Crystal & System & Functional & Remark & Result \\
\hline
aqueous [Ca(HPO4)(H2O)7] & dodecahedral, singlet, ligand bound by 1 phosphoryl O, protonated at phosphoryl O; ligand, in any protonation state: phosphate & ωB97M-V/SMD//B3LYP-D4 with no outer waters & - & Wiberg bond order from Ca to the ligand's phosphoryl O 0.06; lowest Ca–O(H2O) WBI 0.04; maximum Ca–OH₂ Wiberg bond index 0.06 \\
Si$_{28}$B$_{6}$P$_{4}$O$_{75}$ glass (a borophosphosilicate with Si, B and P in the atomic proportions 14:3:2) & one CH4 molecule, at one cell's lowest site, centred 3.03 Å from the nearest atom of the undisturbed glass, closest contact H to O 2.47 Å, at rest & r²SCAN+rVV10 & the glass is a bond-switching model & largest harmonic wavenumber of the guest species with the host immobilized 3170 cm^-1; 2nd highest harmonic frequency of the guest (host atoms fixed) 3140 cm^-1; 3rd highest harmonic frequency from the guest-only partial Hessian 3110 cm^-1; harmonic wavenumber ν̃ of the 4th highest guest mode in a rigid glass matrix 3010 cm^-1; harmonic wavenumber ν̃ of the 5th highest guest mode in a rigid glass matrix 1550 cm^-1; harmonic wavenumber ν̃ of the 6th highest guest mode in a rigid glass matrix 1540 cm^-1 \\
F segregant at the O-terminated Ir(111)/SiO$_{2}$(0001) coincidence interface (SiO$_{2}$ as α-quartz) & one solute atom per 0.83 nm², matched at 13:4 surface cells, rotated by 13.9°, SiO2 strained by -0.4% and -0.4% & r2SCAN & not checked against measurements; an idealized interface, with no sites tried inside the SiO2; the partner has distorted; a lower, rearranged form isn't counted & E$_{seg}$ at the most favorable segregation site, relative to a substitutional site in bulk Ir (negative if bound) -3.94 eV \\
amorphous indium gallium zinc oxide with an atomic ratio of In:Ga:Zn = 5:1:6 & O atom (bonded to 3 Zn at 1.87 to 1.93 Å), defect-free, quenched sample 3 & HSE06 on r²SCAN geometries & such values missed their lab check; a learned potential made the glass & ¹⁷O quadrupole coupling C_Q (eQV_zz/h) -2.65 MHz \\
(111)-oriented polar orthorhombic Hf$_{0.5}$Zr$_{0.5}$O$_{2}$ (space group Pca2_1) between short-circuited molybdenum-terminated MoN(0001) electrodes & 6 cation planes thick, ordered alloy, NiAs-type MoN strained to fit the film, abrupt single-domain model, polarization counted from cubic fluorite & PBEsol with a finer k-mesh on r²SCAN+rVV10 geometries & the same calculation in r2SCAN+rVV10 missed its lab check; the electrode is strained by up to 5.4%; includes any change in the interface's bonding & change in electron barrier height on polarisation reversal (pointing away from the electrode minus towards it) 0.25 eV \\
transfer of one chlorine atom from adsorbed MoO(OH)Cl$_{2}$ to the Mo/N-terminated β-Mo$_{2}$N(001) surface to leave adsorbed MoO(OH)Cl & - & RPBE//rev-vdW-DF2 & - & activation energy from the adsorbed reactant 0.56 eV \\
amorphous HfO$_{2}$ surface with OH at an areal density of 6.7 nm⁻² & intact adsorbed SiMe3Cl, coverage 0.84 per nm² & r²SCAN on r²SCAN+rVV10 geometries & one small patch, and a learned potential made the glass & adsorbate-induced VL shift vs. the surface before adsorption -0.37 eV \\
amorphous InGaZnO4 & O atom (neighbours Ga at 1.85 Å (which has 4 O), Zn at 1.97 Å (4 O), Ga at 2.09 Å (5 O), Zn at 2.11 Å (6 O); 2.4 Å from the defect) at interstitial H (charge 0; as H on metal; nearest metals Zn at 1.7 Å, Ga at 2.2 Å, Zn at 2.8 Å, Ga at 2.8 Å and Ga at 3.0 Å) & HSE06 on r²SCAN geometries & a learned potential made the glass; this form is never the stable one in HSE06 & s contribution to the local spin moment in the PAW sphere 0.003 electrons; l = 1 projected spin population in the atom's PAW augmentation sphere 0.054 electrons \\
single Ni adatom on a free monolayer of MoS2, with one top S in 16 missing & unreacted with the surface & rev-vdW-DF2 & the same calculation in r2SCAN+rVV10 missed its lab check; the program warned about an electronic state & binding energy relative to the free atom (positive = bound) 4.41 eV \\
first transition state in the aqueous oxidation of the Si-H bond of Si(OSiH3)2(SiH3)-H (a cluster model of silicon's native oxide) by peracetic acid & 3 further explicit waters, etchant at 1 mol/L, multistep oxidation; at this point: Si-O forms and 2 H transfers & ωB97M-V/SMD//B3LYP-D4 & - & WBI of the Si–H bond to the leaving group 0.85; IAO partial charge of the central Si 1.19 e; leaving H atom charge (IAO) -0.19 e; Wiberg bond index of the forming Si–O bond 0.39 \\
an isolated pair of neutral Cl and Tc atoms & lowest electronic state found, classical scattering by the repulsive part of the potential, by centre-of-mass energy & scalar-relativistic r²SCAN & not checked against measurements & diffusion cross section at 100 eV 3.82 Å²; diffusion cross section at 300 eV 2.37 Å²; diffusion cross section at 1000 eV 1.23 Å²; diffusion cross section at 3000 eV 0.594 Å² \\
CH$_{3}$O* → CH$_{3}$* + O* on the Al-terminated Al$_{3}$Ta(110) surface & - & rev-vdW-DF2 & a structure isn't fully relaxed & transition-state C–O bond length for the bond being broken 2.21 Å; magnitude of the imaginary vibrational wavenumber at the saddle point, slab kept rigid 340 cm^-1; Q$_{ads}$^TS (Bader, net) -1.53 e; ZPE correction to the forward barrier -0.14 eV \\